Relaxed structures from a DFT study of the aqueous cleavage of the Si-O bond of SiF3-OSiH3 (a cluster model of SiO2) by HF2⁻; 4 further explicit waters

They can include metastable forms and fragments. Learned potentials proposed many of the starting structures.

The reactants' complex (5 F, 12 H, 5 O and 2 Si atoms, charge -1, singlet), relaxed in B3LYP-D4 in a continuum of water:
24
pbc="F F F"
F -1.661 0.573 -2.623
Si -0.642 1.37 -1.707
F -1.027 1.148 -0.188
F -0.978 2.904 -1.976
O 0.883 1.138 -2.049
Si 2.141 0.137 -2.486
F 0.83 -1.698 0.806
F -0.196 -1.369 -1.216
O -0.679 1.212 3.116
O -2.757 -1.658 -0.058
O -1.38 -1.422 2.396
O 1.645 0.691 1.721
H 2.672 -0.54 -1.287
H 3.173 1.023 -3.067
H 1.675 -0.833 -3.499
H 0.308 -1.534 -0.257
H -1.198 1.876 2.638
H 0.163 1.13 2.602
H -2.406 -1.547 0.854
H -1.953 -1.58 -0.607
H -0.554 -1.608 1.899
H -1.261 -0.492 2.692
H 1.802 1.264 0.956
H 1.399 -0.185 1.338

The products' complex (5 F, 12 H, 5 O and 2 Si atoms, charge -1, singlet), relaxed in B3LYP-D4 in a continuum of water:
24
pbc="F F F"
F -0.585 2.195 1.559
Si -2.016 1.304 1.713
F -2.071 1.146 -0.003
F -2.976 2.684 1.652
O 1.293 -0.806 -1.178
Si 2.392 -1.449 -2.245
F -3.353 0.279 1.821
F -1.888 1.372 3.395
O -0.002 1.412 -1.678
O -0.961 -0.251 1.763
O 1.674 -0.193 1.511
O -1.019 -2.023 -0.195
H 3.52 -0.51 -2.465
H 2.886 -2.701 -1.631
H 1.747 -1.742 -3.549
H 0.513 2.198 -1.439
H -0.75 1.386 -1.038
H 2.1 0.676 1.564
H -0.201 -1.688 -0.63
H 0.033 -0.112 1.758
H 0.835 0.065 -1.406
H 1.668 -0.417 0.552
H -1.719 -1.91 -0.857
H -1.118 -0.917 1.028

An intermediate (5 F, 12 H, 5 O and 2 Si atoms, charge -1, singlet), relaxed in B3LYP-D4 in a continuum of water:
24
pbc="F F F"
F 3.163 0.658 1.056
Si 1.639 -0.013 1.295
F 1.022 1.433 1.918
F 2.05 -0.551 2.838
O 1.109 0.551 -0.361
Si 0.928 2.138 -0.85
F 2.081 -1.482 0.612
F 0.22 -1.028 -1.862
O -0.702 -2.794 -0.011
O -2.285 0.073 -1.723
O -0.067 -0.733 1.543
O -2.169 0.694 0.933
H 2.099 2.946 -0.448
H -0.31 2.742 -0.309
H 0.834 2.093 -2.328
H 0.68 -0.296 -1.139
H -0.148 -3.583 0.086
H -0.361 -2.334 -0.808
H -2.97 -0.587 -1.913
H -1.433 -0.391 -1.875
H -0.849 -0.121 1.348
H -0.257 -1.578 1.037
H -2.017 1.65 0.998
H -2.259 0.512 -0.038

An intermediate (5 F, 12 H, 5 O and 2 Si atoms, charge -1, singlet), relaxed in B3LYP-D4 in a continuum of water:
24
pbc="F F F"
F 1.45 -2.709 0.443
Si 0.816 -1.275 1.107
F -0.74 -2.016 1.237
F 1.209 -1.812 2.668
O 0.407 -0.72 -0.549
Si 0.323 -1.628 -1.92
F 2.363 -0.512 0.98
F 0.174 0.162 1.733
O -2.858 -0.452 0.572
O -2.073 2.142 0.351
O 0.193 1.76 -0.784
O 2.275 2.188 0.711
H -0.551 -2.815 -1.758
H 1.658 -2.072 -2.394
H -0.266 -0.751 -2.965
H -2.082 -1.016 0.792
H -3.183 -0.795 -0.275
H 0.262 0.711 -0.712
H -2.406 1.207 0.423
H -2.716 2.606 -0.208
H -0.696 2.002 -0.329
H 0.968 2.086 -0.215
H 3.06 2.484 0.225
H 2.411 1.224 0.868

An intermediate (5 F, 12 H, 5 O and 2 Si atoms, charge -1, singlet), relaxed in B3LYP-D4 in a continuum of water:
24
pbc="F F F"
F 2.159 -1.435 0.583
Si 1.639 -0.011 1.298
F 0.942 1.395 1.917
F 2.108 -0.525 2.825
O 1.044 0.545 -0.372
Si 0.748 2.134 -0.832
F 3.104 0.76 1.02
F 0.171 -1.062 -1.869
O -0.562 -2.861 -0.048
O -2.332 -0.118 -1.646
O -0.011 -0.829 1.546
O -2.199 0.48 1.009
H -0.519 2.637 -0.26
H 0.64 2.1 -2.309
H 1.877 2.992 -0.421
H 0.666 -0.247 -1.082
H -0.276 -2.342 -0.838
H 0.039 -3.621 -0.007
H -2.422 0.652 -2.229
H -1.432 -0.476 -1.83
H -0.834 -0.26 1.383
H -0.164 -1.676 1.024
H -2.099 1.44 1.107
H -2.289 0.329 0.031

An intermediate (5 F, 12 H, 5 O and 2 Si atoms, charge -1, singlet), relaxed in B3LYP-D4 in a continuum of water:
24
pbc="F F F"
F 2.09 -1.677 -1.435
Si 1.274 -1.375 0.015
F 0.091 -2.54 -0.397
F 2.178 -2.513 0.851
O 0.284 -0.108 -0.955
Si 0.702 0.556 -2.444
F 2.395 -0.133 0.378
F 0.375 -0.95 1.37
O -1.264 2.044 1.949
O 1.395 2.253 1.277
O -1.97 0.454 -0.115
O -2.518 -2.182 0.336
H 2.08 1.082 -2.389
H -0.26 1.663 -2.648
H 0.556 -0.436 -3.529
H -0.297 2.115 1.744
H -1.306 1.632 2.825
H -1.813 0.991 0.708
H 1.497 2.879 0.544
H 1.749 1.404 0.935
H -0.692 0.144 -0.572
H -2.31 -0.43 0.169
H -2.65 -2.469 1.252
H -1.584 -2.403 0.132

An intermediate (5 F, 12 H, 5 O and 2 Si atoms, charge -1, singlet), relaxed in B3LYP-D4 in a continuum of water:
24
pbc="F F F"
F 3.853 -0.163 -0.737
Si 2.227 -0.253 -0.869
F 1.49 0.575 -2.084
F 2.397 -1.578 -1.908
O 1.325 -1.103 0.213
Si 0.83 -2.672 0.356
F 2.113 1.152 0.095
F -1.158 3.368 0.118
O -1.626 -0.071 2.053
O -1.209 1.488 -1.898
O -2.259 -0.633 -0.523
O 0.041 1.964 1.628
H 1.999 -3.576 0.48
H 0.004 -3.088 -0.802
H 0.018 -2.752 1.593
H -0.541 1.173 1.822
H -1.885 -0.33 1.129
H -1.208 -0.86 2.431
H -1.199 2.219 -1.244
H -0.272 1.264 -2.033
H -1.903 0.131 -1.046
H -3.213 -0.632 -0.694
H 0.808 1.617 1.122
H -0.632 2.761 0.798

An intermediate (5 F, 12 H, 5 O and 2 Si atoms, charge -1, singlet), relaxed in B3LYP-D4 in a continuum of water:
24
pbc="F F F"
F 1.277 -3.408 0.187
Si 0.758 -1.862 0.097
F 2.196 -1.424 -0.64
F -0.754 -2.358 0.672
O 1.011 -0.845 1.378
Si 0.143 -0.532 2.76
F 0.764 2.273 -1.634
F 0.902 0.359 -2.881
O -0.07 -1.259 -1.29
O 2.281 1.655 0.628
O -1.615 2.022 -0.319
O -2.406 -0.405 -1.135
H -0.028 -1.767 3.56
H 0.936 0.453 3.531
H -1.18 0.046 2.432
H -0.768 2.179 -0.795
H 0.84 1.366 -2.257
H 0.397 -0.639 -1.968
H 1.956 0.763 0.852
H 1.761 1.906 -0.161
H -2.184 2.767 -0.562
H -2.917 -0.831 -0.429
H -2.212 0.52 -0.811
H -1.089 -0.979 -1.216

An intermediate (5 F, 12 H, 5 O and 2 Si atoms, charge -1, singlet), relaxed in B3LYP-D4 in a continuum of water:
24
pbc="F F F"
F -2.654 1.706 1.61
Si -1.551 0.842 0.764
F -0.414 1.137 2.019
F -2.725 0.522 -0.421
O -0.576 1.637 -0.309
Si -0.579 1.939 -1.927
F 0.551 -1.943 2.393
F -1.655 -2.469 -0.714
O -1.422 -0.813 1.027
O 2.142 -1.36 0.746
O 2.223 1.275 1.254
O 0.929 -1.941 -1.59
H 0.652 2.708 -2.225
H -0.558 0.674 -2.703
H -1.761 2.742 -2.327
H 2.327 1.85 0.479
H -1.607 -1.769 0.023
H -0.727 -1.139 1.649
H 1.716 -1.526 -0.141
H 2.24 -0.372 0.838
H 1.278 1.357 1.503
H 1.3 -1.696 1.643
H 0.873 -1.204 -2.218
H -0.002 -2.157 -1.374
